* platinum monoboride (R$\bar{3}$m), substitutional Cu on the Pt site, 1 in 14: DFT-HSE06 DOS within ~0.4 eV of E$_{F}$ 0.122 states/eV per atom
* HfPd$_{6}$Ag (P4/mmm), substitutional Au on the Pd site (next to 4 Ag and 8 Pd), 1 in 24: r2SCAN+SOC DOS within ~0.4 eV of E$_{F}$ 0.689 states/eV per atom
* Pt$_{5}$AgZn$_{6}$ (Cmmm), neutral Pt-site vacancy (site 3 of 3), 36-atom cell: r2SCAN+SOC DOS within ~0.4 eV of E$_{F}$ 0.224 states/eV per atom
* MoCoGe$_{4}$ (Pmc2$_{1}$), neutral Mo-site vacancy, 24-atom cell: DFT-HSE06 DOS within ~0.4 eV of E$_{F}$ 0.294 states/eV per atom